| Compound | Symmetry | System | Theory | Result |
|---|---|---|---|---|
| Bi₄TeY₅ | I4/m | - | HSE | theoretical band gap 0.00 eV |
| La3NTeSe | P21/m | - | GGA-PBEsol | formation energy -1.63 eV/atom |
| Si₃Y₅ | P6₃/mcm | point defect Pd_{Y} (15-fold site), 1/20 substitution | PBEsol+DMFT | largest persistent d-electron local moment in the paramagnet 0.027 μ_B; maximum instantaneous local moment of a d shell 0.731 μ_B |
| palladium tetrafluoride (PdF₄) | - | thin film exposing the (100) face, thickness ≈ 12 Å | HISS | theoretical band gap 2.28 eV |